Computed values

According to B2GP-PLYP-D3(BJ)//ωB97X-D3(BJ), the gas-phase dissociative ionization of GeF[N(SiMe3)2] by electron impact into GeF⁺, neutral N(SiMe3)2 and 2 electrons (hmds: bis(trimethylsilyl)amido) (remark: not checked against measurements) has a thermochemical threshold energy at 0 K of 11.68 eV.

According to rev-vdW-DF2//r2SCAN+rVV10, the reaction O-H* + O-Sn(NMe2)3* → (O)2Sn(NMe2)2* + HNMe2 (later ligand exchange; following O-H* + Sn(NMe2)4 → O-Sn(NMe2)3* + HNMe2; the grafted Sn is bonded to two O and one OH of the surface) on hydroxylated m-HfO₂(001) (7.6 bridging OH nm⁻²) (1.06 nm² cell) (remark: not checked against measurements) has a reaction energy (to the separated products) of 0.39 eV, a reaction energy (to the adsorbed products, before desorption) of -0.69 eV and a desorption energy of the gaseous product of 1.08 eV.

According to RPBE//r2SCAN+rVV10, the etch step (*Ge)2(*GeI)GeI → the surface without it + GeI2(g) (GeI2 leaving, with its neighbour's I; once the site has reacted with 1 I2) on clean germanium (100) surface with buckled Ge-Ge dimers and p(2×2) periodicity (1.28 nm² cell) (remark: r2SCAN+rVV10 missed its lab check on barriers; for the first to leave a perfect terrace; its electronic state is in doubt; the products lie above the transition state; the saddle covers only part of the step) has an overall barrier (largest rise from any state to a later one, desorption included) of 2.57 eV.

At the HSE06 level, a pair made of O-site N and O-site N (N_O–N_O) in Cu₂O (space group No. 224) (in its lowest form at each charge) (remark: the spin is unsure; the supercell may bias an open shell's anisotropy; not checked against measurements) shows a lowest principal value of the elastic dipole (positive if it expands the crystal) (charge 0) of -3.2 eV, a middle principal value of the elastic dipole (positive if it expands the crystal) (charge 0) of -2.9 eV and a highest principal value of the elastic dipole (positive if it expands the crystal) (charge 0) of -1.2 eV.

At the ωB97M-V/SMD//B3LYP-D4 level, the BF₂-OSi(OH)₃ + HF reaction in water (B–O cleavage, borosilicate glass cluster model) (3 further explicit waters, etchant at 1 mol/L, associative path) (remark: this method missed its lab check) shows a Gibbs energy of the product complex relative to the separated reactants (25 °C) of -42.1 kJ/mol.

At the PBEsol level, layered hexagonal phase of GaN with an indium cation fraction of 16.7%, constrained to stay flat (clamped to the wurtzite phase's (0001) plane at 0% biaxial strain, one quasi-random Ga40In8N48 cell) (remark: not checked against measurements) shows a lattice constant a of 3.241 Å and a lattice constant c of 5.205 Å.

At the LDA level, wurtzite AlN with Ca on 16.7% of the cation sites and Zr on 16.7% of the cation sites ((0001) film at +3% biaxial strain, one quasi-random Al32Ca8Zr8N48 cell, lowest unconstrained path found for polarization reversal in 48 formula units) (remark: not checked against measurements) shows a switching barrier of 29.5 meV per formula unit.

According to PBEsol on HSE06 geometries, a pair made of Si-site B and the Na interstitial (B_Si–Naᵢ) in α-quartz SiO₂ (space group No. 154) (charge +1, spin 1/2, about C1 symmetry, nucleus: O with 2 Si at 1.60 to 1.62 Å, 2.5 Å from the atom with the most spin) (remark: not fully relaxed) has an isotropic ¹⁷O hyperfine coupling a of -12.6 MHz, an axial ¹⁷O hyperfine coupling b (A∥ = a + 2b) of -19.2 MHz, a quadrupole coupling eQVzz/h of ¹⁷O of -4.13 MHz and a net spin on the atom (in its Voronoi cell) of 0.114 electrons.